First-principles data

HSE06 hybrid DFT gives P at the O position in MgO (charge +2, spin 1/2, about C2 symmetry, nucleus: Mg with 5 O at 1.93 to 2.18 Å and 1 P at 2.41 Å, 2.41 Å from the atom with the most spin, mean of 2 alike) (remark: this charge is never the stable one; the isotropic part lacks core polarization) an isotropic HFCC of magnesium-25 of -9.11 MHz and a ²⁵Mg axial hyperfine parameter b (A∥ = a + 2b) of -2.03 MHz.